With r2SCAN+rVV10, we obtain for polar Pca2₁ ZrO$_{2}$ containing Sc on 12.5% of cation sites together with compensating O-site vacancies on 3.12% of O sites ((001) film, -2% biaxial strain, one Zr$_{28}$Sc$_{4}$O$_{62}$ SQS) (remark: the polar phase is strongly distorted) a V per cation of 32.84 Å³, an average polar distortion amplitude per anion, measured from the fluorite positions of 0.198 angstrom and a σ$_{∥}$ (mean in-plane stress, tensile positive) of -9.1 GPa.

With DD-PBE0 on HSE06 geometries, we obtain for the Al$_\text{Hf}$–V$_\text{O}$ pair in hafnia (space group Pca2$_{1}$, No. 29) (charge 0, spin 1/2, on the O site with 4 Hf at a mean 2.18 Å, about C1 symmetry, nucleus: Hf with 6 O at 2.03 to 2.21 Å, with the most spin) (remark: the electron may be partly the host's own) a ∫(ρ↑ − ρ↓) dV over the atom's Voronoi cell of 0.284 electrons.

Calculations on the band of the symmetric C-H stretch of CH3 bonded to N (4 modes per cell) at the reacting site after the step Hf(NMe2)4 → Hf(NMe2)3* + NMe2* on pristine Ru(0001) (in-plane cell area of 1.0 nm²) with rev-vdW-DF2 (remark: not checked against measurements; the product may have lower forms) yield an IR intensity per cell with the field normal to the surface of 73 km/mol.

With rev-vdW-DF2, we obtain for subsurface B_i in Ir(100) (1.7 × 10¹⁴ B atoms/cm², most stable position in the 2.15–4.3 Å depth range) (remark: the real surface reconstructs, unlike this one) a lowest of the three vibrational frequencies of B (host atoms fixed) of 625 cm^-1, a ν$_{mid}$(B) (middle of 3 modes, fixed host) of 695 cm^-1 and a B vibrational frequency (highest of three modes, frozen lattice) of 697 cm^-1.

Calculations on gaseous S(NMe2)2 (name: bis(dimethylamido)sulfur) with ωB97M-V//ωB97X-D3(BJ) (remark: not checked against measurements) yield an ionisation energy (vertical) of 8.25 eV and a first adiabatic ionization energy of 7.25 eV.

With PBEsol on HSE06 geometries, we obtain for B on Ga's site next to Fe on Ga's site in wurtzite GaN (space group P63mc) (charge 0, spin 5/2, about C1 symmetry, nucleus: Ga with 4 N at 1.95 to 1.96 Å, 3.22 Å from the atom with the most spin) a C$_{Q}$(⁶⁹Ga) of -2.28 MHz and a ∫(ρ↑ − ρ↓) dV over the atom's Voronoi cell of 0.014 electrons.

With ωB97M-V/SMD//B3LYP-D4, we obtain for Si-C bond breaking by F⁻ in the water-solvated Si(OH)$_{3}$-CH$_{3}$ cluster model of a low-dielectric-constant organosilicate (extra explicit waters: 6, etchant: 1 M, mechanism: associative) (remark: this method missed its lab check) an electronic part (gas phase) of the Gibbs activation barrier at 25 °C of 37.4 kJ mol⁻¹, a continuum solvation contribution to ΔG‡ at 25 °C of 67.8 kJ mol⁻¹, a zero-point energy contribution to the Gibbs free energy of activation at 25 °C of -2.5 kJ mol⁻¹, a thermal enthalpy correction to ΔG‡ (excluding ZPE) at 25 °C of 0.1 kJ mol⁻¹ and a −TΔS contribution to ΔG‡ at 25 °C of 50.5 kJ mol⁻¹.

With r2SCAN with HSE06 band edges, we obtain for the Sr$_\text{Al}$ defect in luzonite Ga$_{0.75}$Al$_{0.25}$As (chemically ordered alloy) (remark: a lower state may be missing; this method missed its lab check on levels) a zero-phonon line energy E$_{ZPL}$ for capture of an electron by the defect with charge 0 of 1.19 eV, a Franck–Condon shift for electron capture at charge 0 of 0.14 eV, an average phonon energy for electron capture in charge state 0 of 19 meV, a classical barrier for nonradiative electron capture in the 0 charge state of 2.01 eV and a FWHM at 300 K of the luminescence from electron capture by a centre of charge 0 of 0.20 eV.

Calculations on a V_Si defect in the near-interface region of SiO$_{2}$-on-Si$_{0.75}$Ge$_{0.25}$(110) with Si$_{0.75}$Ge$_{0.25}$ pseudomorphically strained to Si (Si$_{0.75}$Ge$_{0.25}$ side of interface 2, d = 2.6 Å, NN = 2 Ge + 2 Si) with TASK (remark: one site in one model; the same calculation in HSE06 missed its lab check) yield a (-1/-2) charge transition level above the VBM of Si$_{0.75}$Ge$_{0.25}$ of 0.78 eV.

Calculations on an O atom (in C2H6GaO3; bonded to 2 O) of the adsorbed product of the step O-GaMe2* + O3 → O-GaMe(OOOMe)* (earlier: GaMe3 binds at O-H and loses Me as CH4) on α-cristobalite SiO$_{2}$ (101) with silanol number α$_{OH}$ = 4.9 nm⁻² (single silanols) (0.61 nm⁻² coverage) with r2SCAN ΔSCF on r2SCAN+rVV10 geometries (remark: its lab check passed, but had no case like this; the product may have lower forms) yield an initial-state term of ΔE$_{B}$(O 1s) relative to the substrate line of 2.49 eV.

With rev-vdW-DF2, we obtain for interstitial F at the coincidence interface of tetragonal MoSi2(110) with two sheets of graphene (solute density one per 0.71 nm², 4:13 coincidence cell, 13.9° rotation, graphene strained by 2.1% and 1.8%) (remark: the same calculation in r2SCAN missed its lab check; an idealized interface, with no sites tried inside the graphene) a per-solute change in Griffith work of fracture with the solute retained on the graphene surface (Rice-Wang theory, negative if embrittling) of 2.27 eV.

Calculations on a short-circuited Ir(110)/HfO$_{2}$(001)/Ir(110) capacitor with a polar Pca2_1 film (8 cation planes thick, fcc Ir strained to fit the film, abrupt single-domain model, polarization counted from cubic fluorite, polarized from bottom to top, with one O moved from the film's outermost layer into the electrode at the bottom interface, one per 79 Å², neutral cell, planes counted from the interface that the polarization points away from) with r2SCAN+rVV10 (remark: not checked against measurements) yield a g(E$_{F}$) for cation layer 1 of 0.057 per eV per cation, a g(E$_{F}$) for cation layer 2 of 0.0039 per eV per cation, a g(E$_{F}$) for cation layer 3 of 0.00023 per eV per cation, a g(E$_{F}$) for cation layer 4 of 1.6e-05 per eV per cation, a g(E$_{F}$) for cation layer 5 of 3.4e-05 per eV per cation and a g(E$_{F}$) for cation layer 6 of 0.00042 per eV per cation.

Calculations on the gas-phase ligand exchange Ru(CH2CHCH2)2(cod) + SiH3N(CH3)2 → Ru(CH2CHCH2)(N(CH3)2)(cod) + SiH3CH2CHCH2 (cod: 1,5-cyclooctadiene) with ωB97X-D3(BJ) yield a Ru-N distance (new bond, first product) of 2.08 angstrom, a Mayer bond order (MBO) of the newly formed Ru–N bond in the first product of 0.69, a Hirshfeld charge q(Ru) in the first product of 0.41 e, a r(Si–C) for the bond formed in the second product of 1.88 angstrom, a Si–C Mayer bond order in the second product (new bond) of 1.03 and a q$_{Hirshfeld}$(Si) in product 2 of 0.31 e.

With r2SCAN+rVV10, we obtain for the reaction I* + H* → HI(g) (recombinative desorption) at two bonded surface atoms (Ge-I and Ge-H) on otherwise H-terminated Ge(110) (A = 1.36 nm² per surface cell) a change in activation barrier due to zero-point energy of -0.08 eV and a ZPE correction to the reaction energy, with separated products as the final state of -0.09 eV.

With LAK on r2SCAN geometries, we obtain for an In atom (bonded to 6 O; 3.57 Å from the defect) at interstitial H (charge -1; as H on metal; nearest metals Ga at 1.5 Å, Ga at 2.5 Å, Ga at 2.7 Å, In at 2.9 Å and In at 3.2 Å) in a-InGaZnO (In:Ga:Zn = 2:3:1) (remark: such values missed their lab check, which had only other elements; a learned potential made the glass; usually not the lowest form at this charge) a C_Q (e²qQ/h) of ¹¹⁵In of -137 MHz.

With r2SCAN with half a core hole, we obtain for the mean spectrum of 8 random O atoms in non-crystalline Ga-Zn oxide of metal composition Ga:Zn = 1:1 (pristine, quenched model 6, 1 eV broadening, energies calibrated against the measured ZnO peak) (remark: such values missed their lab check; a learned potential made the glass) an O K-edge onset energy (σ = 0.25 Mb) of 532.53 eV, an absorption-weighted mean photon energy ⟨E⟩ at the O K edge from 528 to 548 eV of 539.06 eV, an O K-edge XAS peak position (1st of 2 peaks) of 535.6 eV and an O K-edge absorption peak energy (2nd of 2 peaks) of 537.5 eV.